Calculated properties

3R-copper indium oxide, As_O defect, site fraction 1/14 / HSE06 (remark: doubtful: it includes the strain energy of another functional's geometry) / energy of substitution: 5.52 eV
LuVO4 (lutetium orthovanadate) (P2/c, no. 13), (001)-oriented surface, 10.1 Å thick layer / r2SCAN / conduction band minimum below the vacuum level: 4.99 eV
Bi2 F8 Ni1, v_Bi^0 defect in a sheet, periodic cell with 33 atoms / r2SCAN (remark: doubtful) / conduction band minimum below the vacuum level: 7.96 eV
ordered Cs0.5Rb0.5Au (Amm2, no. 38) / PBEsol / calculated band gap: 0.00 eV
Co1 Ga2 Zr1 (Cmcm, no. 63), Ga_Co^0 defect, periodic cell with 32 atoms / r2SCAN / mean radial displacement of the defect's first coordination shell (positive outward): 0.115 Å / maximum change in position of a host atom: 0.168 Å
Ga2 I6 Sn1 (R3, no. 146) / MS0 (remark: doubtful: it includes the strain energy of another functional's geometry) / ΔHf: -0.60 eV atom⁻¹
CrSCl (chromium sulfide chloride) (P3m1, no. 156), nanosheet, 1 monolayer / HSE06 (remark: doubtful) / ionisation energy: 7.87 eV
Be3Se2S (C2/m) / HSE06+D3 / calculated band gap: 4.05 eV